DFT results

At the HSE06 ΔSCF on r²SCAN+rVV10 geometries level, a Sn atom (in C2H7O3Sn; bonded to 3 O, and to 2 O of the surface) of the adsorbed product of the step O-Sn(OMe)3* + H2O → O-Sn(OH)(OMe)2* + MeOH (earlier: Sn(OMe)4 monomer binds at O-H and loses OMe as MeOH) on (0001) face of wurtzite-structure ZnO after hydroxylation, carrying 5.6 OH bridges per nm² (adsorbed at an areal density of 0.92/nm²) (remark: its lab check passed, but had no case like this; the slab has an unscreened polarization field; the slab's own field lowers the top's lines by roughly 0.2 eV against the substrate's; its calibration, in a metal, may not carry over; the product may have lower forms) shows a Sn 3d5/2 core ionization energy (relative to the vacuum level of the surface with no adsorbate, calibrated using one experimental peak) of 489.90 eV.
At the HSE06 ΔSCF on r²SCAN+rVV10 geometries level, a Sn atom (bonded to 4 Cl, and to O of the surface) of intact adsorbed SnCl4 on Si(100)-(2×1), with one OH and one H on each dimer, and every OH on the same side of the row (coverage 0.85 per nm²) (remark: its lab check passed, but had no case like this; the surface is metastable, as it has a lower form; its calibration, in a metal, may not carry over; at best metastable, as a reacted form is lower; less sure, as electrons probably drifted into a level that the hole pulls down) shows a Sn 3d5/2 core ionization energy (relative to the vacuum level of the surface with no adsorbate, calibrated using one experimental peak) of 492.28 eV.